[DFT-r2SCAN] YSc5Ni4 (P4/mmm): unscreened plasma energy of free electrons = 4.89 eV, least unscreened plasma energy over polarisations = 4.27 eV, lowest plasmon = 13.01 eV, plasmonic quality −ε1/ε2 at 633 nm = 0.20, sunlight absorbed by an opaque piece = 43 %, daylight through a 10 nm film = 44 %
[DFT-r2SCAN] AgGaAl2 (C2/c): unscreened plasma energy of free electrons = 8.63 eV, least unscreened plasma energy over polarisations = 8.30 eV, lowest plasmon = 14.36 eV, plasmonic quality −ε1/ε2 at 633 nm = 0.99, sunlight absorbed by an opaque piece = 17 %, daylight through a 10 nm film = 12 %
[DFT-r2SCAN] Ca2Pd2Cu (Immm): unscreened plasma energy of free electrons = 4.74 eV, least unscreened plasma energy over polarisations = 4.17 eV, lowest plasmon = 7.43 eV, plasmonic quality −ε1/ε2 at 633 nm = 0.28, sunlight absorbed by an opaque piece = 44 %, daylight through a 10 nm film = 40 %
[DFT-r2SCAN] DyMg3 (Fm-3m): unscreened plasma energy of free electrons = 4.77 eV, lowest plasmon = 11.46 eV, plasmonic quality −ε1/ε2 at 633 nm = 0.12, sunlight absorbed by an opaque piece = 38 %, daylight through a 10 nm film = 24 %, mean interband ε2 from 800 to 2500 nm = 29
[DFT-r2SCAN] CaYPdZn (Amm2): unscreened plasma energy of free electrons = 3.77 eV, least unscreened plasma energy over polarisations = 3.60 eV, lowest plasmon = 11.48 eV, plasmonic quality −ε1/ε2 at 633 nm = 0.93, sunlight absorbed by an opaque piece = 33 %, daylight through a 10 nm film = 39 %
[DFT-r2SCAN] Sc4ZnSnN2 (P-6m2): unscreened plasma energy of free electrons = 3.38 eV, least unscreened plasma energy over polarisations = 1.40 eV, lowest plasmon = 13.27 eV, plasmonic quality −ε1/ε2 at 633 nm = 0.12, sunlight absorbed by an opaque piece = 46 %, daylight through a 10 nm film = 41 %
[DFT-r2SCAN] La2Pd6Sn (P-3m1): unscreened plasma energy of free electrons = 3.52 eV, least unscreened plasma energy over polarisations = 2.93 eV, lowest plasmon = 10.36 eV, sunlight absorbed by an opaque piece = 45 %, daylight through a 10 nm film = 25 %, width of hyperbolic range = 0.00 eV
[r2SCAN+rVV10] ZrTe4 (P4/mcc): unscreened plasma energy of free electrons = 1.97 eV, least unscreened plasma energy over polarisations = 1.88 eV, lowest plasmon = 17.39 eV, sunlight absorbed by an opaque piece = 58 %, daylight through a 10 nm film = 28 %, width of hyperbolic range = 0.00 eV
[DFT-r2SCAN] YZn6Ga2 (P4/mmm): unscreened plasma energy of free electrons = 5.85 eV, least unscreened plasma energy over polarisations = 5.79 eV, lowest plasmon = 13.57 eV, plasmonic quality −ε1/ε2 at 633 nm = 0.51, sunlight absorbed by an opaque piece = 32 %, daylight through a 10 nm film = 18 %
[DFT-r2SCAN] Ca2Pt2Ge3 (Cmcm): unscreened plasma energy of free electrons = 3.11 eV, least unscreened plasma energy over polarisations = 2.51 eV, lowest plasmon = 14.26 eV, sunlight absorbed by an opaque piece = 53 %, daylight through a 10 nm film = 26 %, width of hyperbolic range = 0.00 eV
[DFT-r2SCAN] Hf3Ag5 (P4/mmm): unscreened plasma energy of free electrons = 3.62 eV, least unscreened plasma energy over polarisations = 3.53 eV, lowest plasmon = 11.87 eV, plasmonic quality −ε1/ε2 at 633 nm = 0.26, sunlight absorbed by an opaque piece = 34 %, daylight through a 10 nm film = 19 %
[DFT-r2SCAN] PdGa12Al6 (R-3): unscreened plasma energy of free electrons = 5.06 eV, least unscreened plasma energy over polarisations = 4.82 eV, lowest plasmon = 13.91 eV, plasmonic quality −ε1/ε2 at 633 nm = 0.93, sunlight absorbed by an opaque piece = 20 %, daylight through a 10 nm film = 11 %
[DFT-r2SCAN] Y3Ru2Zn9 (Immm): unscreened plasma energy of free electrons = 3.47 eV, least unscreened plasma energy over polarisations = 2.41 eV, lowest plasmon = 13.89 eV, plasmonic quality −ε1/ε2 at 633 nm = 0.55, sunlight absorbed by an opaque piece = 35 %, daylight through a 10 nm film = 30 %
[DFT-r2SCAN] TiVMo6 (P4/mmm): unscreened plasma energy of free electrons = 7.10 eV, least unscreened plasma energy over polarisations = 7.05 eV, lowest plasmon = 11.15 eV, plasmonic quality −ε1/ε2 at 633 nm = 0.08, sunlight absorbed by an opaque piece = 33 %, daylight through a 10 nm film = 15 %
[DFT-r2SCAN] L12 Ni3Pd (Pm-3m): unscreened plasma energy of free electrons = 7.15 eV, plasmonic quality −ε1/ε2 at 633 nm = 0.80, sunlight absorbed by an opaque piece = 25 %, daylight through a 10 nm film = 20 %, mean interband ε2 from 800 to 2500 nm = 34
[DFT-r2SCAN] Mo2FeCo3 (P63/mmc): unscreened plasma energy of free electrons = 2.99 eV, lowest plasmon = 9.63 eV, sunlight absorbed by an opaque piece = 36 %, daylight through a 10 nm film = 13 %, width of hyperbolic range = 0.00 eV, mean interband ε2 from 800 to 2500 nm = 62